DFT results

* LiCdGaF6 (P312): r²SCAN enthalpy of formation -2.85 eV/atom
* KLaF4 (I4_1/amd): r²SCAN enthalpy of formation -4.00 eV/atom
* Cd2P3Cl (C2/c): r2SCAN+rVV10 enthalpy of formation -0.50 eV/atom
* K2ZrAs2O6 (R-3m): r²SCAN enthalpy of formation -2.19 eV/atom
* LiRh2Pb (Fm-3m): PBEsol enthalpy of formation -0.21 eV/atom
* Th3N4 (R-3m): HSE06 enthalpy of formation -1.70 eV/atom; vs expt.: formation enthalpy = -1290 kJ/mol (298 K)
* CsSb4O6Cl (P6/mmm): r2SCAN+rVV10 enthalpy of formation -1.52 eV/atom
* ScRhH3 (Pm-3m): r²SCAN enthalpy of formation -0.53 eV/atom
* Li6Ba2Au (Cmcm): r2SCAN+rVV10 enthalpy of formation -0.16 eV/atom
* double perovskite Rb2LiYBr6: r²SCAN enthalpy of formation -2.04 eV/atom
* coccinite (HgI2): r2SCAN+D4 enthalpy of formation -0.35 eV/atom; vs expt.: formation enthalpy = -105.4 kJ/mol (α (red, tetragonal), 298.15 K)
* MoO2(TeO3) (P2_1): r2SCAN+rVV10 enthalpy of formation -1.66 eV/atom
* Ru3P2 (P-3m1): r²SCAN enthalpy of formation -0.56 eV/atom
* RbReO4 (P2_1/c): r²SCAN enthalpy of formation -2.03 eV/atom; vs expt.: RbReO4 (I41/a): formation enthalpy = -1102.9 kJ/mol (298 K)
* Lu2O2ICl (P4/nmm): rev-vdW-DF2 enthalpy of formation -2.96 eV/atom
* Ni2Zn2Al (I4/mmm): r²SCAN enthalpy of formation -0.39 eV/atom
* Hg2MoO2F4 (C2): r2SCAN+rVV10 enthalpy of formation -1.96 eV/atom
* CdI2-type MnI2: r2SCAN+rVV10 enthalpy of formation -0.81 eV/atom; vs expt.: formation enthalpy = -59.3 kcal/mol (298 K)
* LiZrSiAs (P4/nmm): r²SCAN enthalpy of formation -0.89 eV/atom
* KBaHg2Sn2 (P-6m2): r²SCAN enthalpy of formation -0.44 eV/atom
* cubic perovskite CsCaBr3: r2SCAN+rVV10 enthalpy of formation -2.25 eV/atom
* SnWO4 (C2/c): r2SCAN+rVV10 enthalpy of formation -1.98 eV/atom; vs expt.: SnWO4 (phase not stated): formation enthalpy = -1163 kJ/mol (298 K)
* TiNF (P4/nmm): r2SCAN+rVV10 enthalpy of formation -2.40 eV/atom
* SrGeF4 (P4/nmm): r2SCAN+rVV10 enthalpy of formation -3.24 eV/atom